First-principles data

1. parallel bilayer of BN with its upper layer shifted 1/6 of the cell's long diagonal from Ab Ab stacking, at +2% biaxial strain, sites lettered from the bottom, anions in capitals, Ab Bc is at 1/3: r2SCAN+rVV10 (remark: not checked against measurements) energy relative to Ab Bc stacking 16.82 meV per unit cell, interlayer distance between facing atomic planes 3.451 Å, potential step (top vacuum minus bottom vacuum) 29.5 mV